PBEsol predicts that Co4NiAl5 [P4/mmm] has a softest optical mode frequency at q = 0 (negative if unstable) of 107.4 1/cm. r²SCAN+D3(BJ) predicts that C12H11Cl3CoN6 [P-1, triclinic] (P = 1 GPa) has a softest optical mode frequency at q = 0 (negative if unstable) of 19.33 1/cm. PBEsol predicts that PdPtCaGe2 [I-4m2, tetragonal] has a softest optical mode frequency at q = 0 (negative if unstable) of 57.16 1/cm. SevenNet-l3i5 (machine-learned potential) predicts that Cu4Ir [Immm, orthorhombic] has a softest optical mode frequency at q = 0 (negative if unstable) of 50.41 1/cm. MACE-MPA-0 (machine-learned potential) gives Co16NiFe [C2/m, monoclinic] a softest optical mode frequency at q = 0 (negative if unstable) of 118.4 1/cm. rev-vdW-DF2 gives gray As ((0001)-plane biaxial strain: -2.4%) a softest optical mode frequency at q = 0 (negative if unstable) of 191.6 1/cm. SevenNet-l3i5 (machine-learned potential) predicts that Pt3Ir3W2 [P-6m2, hexagonal] has a softest optical mode frequency at q = 0 (negative if unstable) of 77.11 1/cm. PBEsol gives InHfSc2 [P4/mmm, tetragonal] a softest optical mode frequency at q = 0 (negative if unstable) of 93.62 1/cm. PET-OMat-S (machine-learned potential) predicts that Pb7Se6Te [C2/m, monoclinic] has a softest optical mode frequency at q = 0 (negative if unstable) of 18.82 1/cm. PBEsol gives Al2AgLiSe4 [I-42m, tetragonal] a softest optical mode frequency at q = 0 (negative if unstable) of 54.39 1/cm, a ⟨ε_∞⟩ of 6.074 and a static refractive index n(0) averaged over directions of 2.464. PET-MAD-S 1.6 (machine-learned potential) predicts that Mg3BN3 [P4/mmm] has a softest optical mode frequency at q = 0 (negative if unstable) of 158.6 1/cm. HISS gives SrNiSn2Ge [I4mm] a softest optical mode frequency at q = 0 (negative if unstable) of 86.48 1/cm. PET-OMat-S (machine-learned potential) predicts that Zn2Ni2PtIrTi2 [P-4m2, tetragonal] has a softest optical mode frequency at q = 0 (negative if unstable) of -42.73 1/cm. PET-OMat-S (machine-learned potential) predicts that Al4CuNi2 [I4/mmm, tetragonal] has a softest optical mode frequency at q = 0 (negative if unstable) of 66.47 1/cm. PET-OMat-S (machine-learned potential) gives Sn5AgCo4 [P4/mmm, tetragonal] a softest optical mode frequency at q = 0 (negative if unstable) of -30.77 1/cm. PBEsol gives Ag3Ru4W [I4/mmm, tetragonal] a softest optical mode frequency at q = 0 (negative if unstable) of 80.71 1/cm. PBEsol gives PbBaTeO6 [P312, trigonal] a softest optical mode frequency at q = 0 (negative if unstable) of 87.52 1/cm, a ⟨ε_∞⟩ of 3.926 and a static refractive index n(0) averaged over directions of 1.981. PBEsol gives AgPd2Ge [P4/mmm, tetragonal] a softest optical mode frequency at q = 0 (negative if unstable) of 72.07 1/cm. PET-MAD-S 1.6+D3(BJ) (machine-learned potential) gives Al2Ga5Sb7 [I-4m2, tetragonal] a softest optical mode frequency at q = 0 (negative if unstable) of 36.20 1/cm. LDA+SOC predicts that KLaI4 [P4/mmm] has a softest optical mode frequency at q = 0 (negative if unstable) of 32.68 1/cm. PBEsol predicts that Sn3Tl5 [P4/mmm, tetragonal] has a softest optical mode frequency at q = 0 (negative if unstable) of 13.33 1/cm. PET-OMat-S (machine-learned potential) gives Bi2AsSeCl [I-4m2, tetragonal] a softest optical mode frequency at q = 0 (negative if unstable) of -81.25 1/cm. PBEsol gives ZnAuAs [P63mc, hexagonal] a softest optical mode frequency at q = 0 (negative if unstable) of 29.62 1/cm. EAM (force field) gives PdAg3Co12 [P-6m2, hexagonal] a softest optical mode frequency at q = 0 (negative if unstable) of 72.44 1/cm.